Computed values

## near-interface Ge vacancy in GeO2/Ge(001), Ge side of interface 1, 7.9 Å in, site bound to 4 Ge
HSE results
remark: one site in one model; not converged with the cell's size; this method missed its lab check
vertical trap level E_T − E_V(Ge) for charge 0 → -1: 0.15 eV
relaxation energy after the vertical transition from charge 0 to -1: 0.10 eV
vertical trap level E_T − E_V(Ge) for charge -1 → 0: -0.04 eV
relaxation energy after the vertical transition from charge -1 to 0: 0.09 eV
configuration coordinate displacement ΔQ for the 0/-1 transition: 3.0 amu^½ Å